Relaxed structures from a DFT study of these cases:
- the Ti-N pair (Ti on Ru's site and interstitial N) in Ru (P63/mmc); 96-site supercell
- Ti on Ru's site in Ru (P63/mmc); 96-site supercell
- interstitial N in Ru (P63/mmc); 96-site supercell

They can include metastable forms, forms that only their symmetry keeps from distorting, and reference structures, such as a clean host or a free molecule. Many lattices were held, and may come from another functional. Learned potentials proposed many of the starting structures, and made any amorphous part.

A supercell with Ti in place of Ru and interstitial N (1 N, 95 Ru and 1 Ti atoms), relaxed in r2SCAN:
97
Lattice="10.8325 0 0 -5.4162 9.3812 0 0 0 12.8055" pbc="T T T"
N 0 0.02 0.003
Ru 2.75 1.589 1.089
Ru 5.416 1.557 1.066
Ru 8.082 1.589 1.089
Ti 0 1.659 1.121
Ru -1.375 3.928 1.068
Ru 1.375 3.928 1.068
Ru 4.057 3.912 1.065
Ru 6.775 3.912 1.065
Ru 5.416 6.22 1.095
Ru -2.705 6.263 1.067
Ru 0 6.251 1.07
Ru 2.705 6.263 1.067
Ru -3.952 8.55 1.103
Ru 3.952 8.55 1.103
Ru -1.365 8.595 1.069
Ru 1.365 8.595 1.069
Ru 1.371 0.783 3.226
Ru 4.067 0.784 3.214
Ru 6.766 0.784 3.214
Ru 9.462 0.783 3.226
Ru 0 3.147 3.233
Ru 2.705 3.127 3.201
Ru 5.416 3.126 3.196
Ru 8.127 3.127 3.201
Ru -1.356 5.472 3.209
Ru 1.356 5.472 3.209
Ru 4.059 5.469 3.208
Ru 6.773 5.469 3.208
Ru -2.699 7.812 3.226
Ru 0 7.819 3.203
Ru 2.699 7.812 3.226
Ru 5.416 7.824 3.217
Ru 0 1.563 5.322
Ru 2.713 1.57 5.344
Ru 5.416 1.568 5.339
Ru 8.119 1.57 5.344
Ru -1.36 3.91 5.349
Ru 1.361 3.91 5.349
Ru 4.065 3.907 5.334
Ru 6.768 3.907 5.334
Ru -2.707 6.252 5.341
Ru 0 6.254 5.335
Ru 2.707 6.252 5.341
Ru 5.416 6.252 5.333
Ru -4.063 8.591 5.348
Ru -1.351 8.597 5.339
Ru 1.351 8.597 5.339
Ru 4.063 8.591 5.348
Ru 1.355 0.783 7.47
Ru 4.069 0.781 7.469
Ru 6.764 0.781 7.469
Ru 9.477 0.783 7.47
Ru 0 3.129 7.472
Ru 2.709 3.132 7.462
Ru 5.416 3.128 7.473
Ru 8.123 3.132 7.462
Ru -1.352 5.476 7.471
Ru 1.352 5.476 7.471
Ru 4.062 5.47 7.465
Ru 6.771 5.47 7.465
Ru -2.701 7.814 7.471
Ru 0 7.815 7.469
Ru 2.702 7.814 7.471
Ru 5.416 7.818 7.468
Ru 0 1.569 9.592
Ru 2.722 1.576 9.577
Ru 5.416 1.565 9.601
Ru 8.11 1.576 9.577
Ru -1.36 3.911 9.594
Ru 1.36 3.911 9.594
Ru 4.06 3.913 9.604
Ru 6.773 3.913 9.604
Ru 5.416 6.247 9.582
Ru -2.706 6.251 9.595
Ru 0 6.255 9.608
Ru 2.706 6.251 9.595
Ru -4.06 8.592 9.585
Ru -1.347 8.598 9.596
Ru 1.347 8.598 9.596
Ru 4.06 8.592 9.585
Ru 1.47 0.832 11.693
Ru 4.052 0.787 11.733
Ru 6.781 0.787 11.733
Ru 9.363 0.832 11.693
Ru 2.704 3.116 11.741
Ru 5.416 3.131 11.733
Ru 8.129 3.116 11.741
Ru 0 3.155 11.718
Ru -1.357 5.469 11.734
Ru 1.357 5.469 11.734
Ru 4.07 5.486 11.738
Ru 6.762 5.486 11.738
Ru 5.416 7.727 11.718
Ru -2.67 7.799 11.71
Ru 0 7.823 11.739
Ru 2.67 7.799 11.71

A supercell with Ti in place of Ru and interstitial N (1 N, 95 Ru and 1 Ti atoms), relaxed in r2SCAN:
97
Lattice="10.8325 0 0 -5.4162 9.3812 0 0 0 12.8055" pbc="T T T"
Ti 0 1.522 1.035
Ru -1.454 3.851 1.041
Ru 1.454 3.851 1.041
Ru -2.744 6.277 1.041
Ru 2.744 6.277 1.041
Ru 0 6.375 1.029
Ru 2.738 1.579 1.066
Ru 5.416 1.56 1.063
Ru 8.095 1.579 1.066
Ru 4.051 3.903 1.065
Ru 6.781 3.903 1.065
Ru 5.416 6.255 1.068
Ru -4.054 8.581 1.07
Ru -1.35 8.594 1.066
Ru 1.35 8.594 1.066
Ru 4.054 8.581 1.07
N 0 4.696 2.132
Ru 1.357 0.782 3.219
Ru 4.059 0.779 3.206
Ru 6.774 0.779 3.206
Ru 9.475 0.782 3.219
Ru 0 3.019 3.214
Ru 2.739 3.104 3.224
Ru 5.416 3.13 3.201
Ru 8.093 3.104 3.224
Ru -1.453 5.532 3.24
Ru 1.453 5.532 3.24
Ru 4.05 5.478 3.203
Ru 6.782 5.478 3.203
Ru -2.707 7.806 3.207
Ru 2.708 7.806 3.207
Ru 5.416 7.823 3.203
Ru 0 7.858 3.228
Ru 0 1.555 5.342
Ru 2.714 1.566 5.348
Ru 5.416 1.565 5.334
Ru 8.118 1.566 5.348
Ru 4.068 3.907 5.341
Ru 6.765 3.907 5.341
Ru 5.416 6.252 5.336
Ru -4.063 8.595 5.345
Ru -1.355 8.603 5.345
Ru 1.355 8.603 5.345
Ru 4.063 8.595 5.345
Ru -1.364 3.904 5.357
Ru 1.364 3.904 5.357
Ru -2.72 6.259 5.363
Ru 0 6.262 5.354
Ru 2.72 6.259 5.363
Ru 1.354 0.78 7.475
Ru 4.068 0.781 7.469
Ru 6.764 0.781 7.469
Ru 9.479 0.78 7.475
Ru 0 3.122 7.467
Ru 2.71 3.123 7.47
Ru 5.416 3.124 7.469
Ru 8.122 3.123 7.47
Ru -1.356 5.477 7.472
Ru 1.357 5.477 7.472
Ru 4.066 5.473 7.474
Ru 6.766 5.473 7.474
Ru -2.708 7.817 7.473
Ru 0 7.821 7.47
Ru 2.708 7.817 7.473
Ru 5.416 7.819 7.468
Ru 0 1.562 9.616
Ru 2.715 1.567 9.59
Ru 5.416 1.564 9.603
Ru 8.117 1.567 9.59
Ru -1.364 3.908 9.596
Ru 1.364 3.908 9.596
Ru 4.064 3.906 9.602
Ru 6.769 3.906 9.602
Ru -2.712 6.255 9.602
Ru 0 6.257 9.601
Ru 2.712 6.255 9.602
Ru 5.416 6.257 9.605
Ru -4.068 8.592 9.598
Ru -1.354 8.601 9.6
Ru 1.354 8.601 9.6
Ru 4.068 8.592 9.598
Ru 1.363 0.774 11.72
Ru 4.06 0.78 11.731
Ru 6.772 0.78 11.731
Ru 9.469 0.774 11.72
Ru 0 3.132 11.701
Ru 2.711 3.118 11.72
Ru 5.416 3.127 11.734
Ru 8.121 3.118 11.72
Ru -1.359 5.473 11.721
Ru 1.359 5.473 11.721
Ru 4.066 5.474 11.731
Ru 6.767 5.474 11.731
Ru -2.713 7.822 11.726
Ru 0 7.829 11.714
Ru 2.713 7.822 11.726
Ru 5.416 7.824 11.746

A supercell with Ti in place of Ru and interstitial N (1 N, 95 Ru and 1 Ti atoms), relaxed in r2SCAN:
97
Lattice="10.8325 0 0 -5.4162 9.3812 0 0 0 12.8055" pbc="T T T"
Ru 5.321 1.512 1.034
Ru 8.213 1.517 1.028
Ru -1.336 3.943 1.038
Ru 4.023 3.924 1.039
Ru 6.776 4.008 1.033
Ru 1.354 8.56 1.038
Ti -0.006 1.566 1.071
Ru 2.729 1.565 1.067
Ru 1.368 3.927 1.067
Ru -2.715 6.249 1.066
Ru 5.426 6.249 1.066
Ru -0.003 6.254 1.068
Ru 2.709 6.259 1.068
Ru -4.062 8.579 1.063
Ru -1.356 8.615 1.066
Ru 4.058 8.587 1.065
N 6.764 2.345 2.193
Ru 6.774 0.655 3.235
Ru 1.361 0.779 3.219
Ru 4.026 0.762 3.229
Ru 9.508 0.753 3.236
Ru -0.007 3.144 3.219
Ru 2.712 3.13 3.199
Ru 5.303 3.194 3.235
Ru 8.244 3.186 3.233
Ru -1.356 5.46 3.208
Ru 1.354 5.472 3.211
Ru 4.061 5.462 3.204
Ru 6.772 5.513 3.226
Ru -2.704 7.816 3.204
Ru 0.01 7.825 3.204
Ru 2.699 7.824 3.205
Ru 5.411 7.82 3.197
Ru 0.006 1.562 5.331
Ru 1.361 3.908 5.346
Ru -2.709 6.259 5.346
Ru -0.002 6.256 5.339
Ru 2.711 6.255 5.341
Ru 5.415 6.26 5.342
Ru -4.064 8.592 5.338
Ru -1.357 8.594 5.343
Ru 2.708 1.568 5.35
Ru 5.413 1.562 5.355
Ru 8.126 1.566 5.358
Ru -1.351 3.913 5.366
Ru 4.05 3.914 5.361
Ru 6.77 3.912 5.351
Ru 1.354 8.586 5.362
Ru 4.068 8.59 5.35
Ru 1.354 0.779 7.471
Ru 4.063 0.778 7.469
Ru 6.767 0.778 7.47
Ru 9.482 0.781 7.468
Ru 0.003 3.126 7.474
Ru 2.703 3.126 7.475
Ru 5.415 3.128 7.471
Ru 8.128 3.127 7.471
Ru -1.352 5.479 7.474
Ru 1.354 5.476 7.468
Ru 4.06 5.475 7.475
Ru 6.77 5.475 7.469
Ru -2.708 7.816 7.47
Ru -0.001 7.814 7.474
Ru 2.706 7.811 7.475
Ru 5.419 7.82 7.469
Ru 0.002 1.562 9.612
Ru 2.71 1.567 9.595
Ru 5.414 1.564 9.601
Ru 8.124 1.568 9.596
Ru -1.358 3.91 9.596
Ru 1.359 3.913 9.596
Ru 4.059 3.91 9.605
Ru 6.771 3.911 9.604
Ru -2.71 6.257 9.599
Ru 0.003 6.254 9.604
Ru 2.706 6.252 9.602
Ru 5.417 6.256 9.602
Ru -4.065 8.593 9.599
Ru -1.356 8.598 9.602
Ru 1.353 8.596 9.603
Ru 4.066 8.59 9.591
Ru 1.357 0.779 11.72
Ru 4.051 0.778 11.714
Ru 6.769 0.776 11.721
Ru 9.482 0.774 11.701
Ru 0.004 3.135 11.72
Ru 2.696 3.126 11.732
Ru 5.41 3.13 11.723
Ru 8.138 3.128 11.727
Ru -1.35 5.477 11.725
Ru 1.354 5.473 11.74
Ru 4.058 5.476 11.731
Ru 6.771 5.483 11.716
Ru -2.707 7.817 11.733
Ru -0.002 7.813 11.731
Ru 2.709 7.814 11.728
Ru 5.414 7.821 11.738
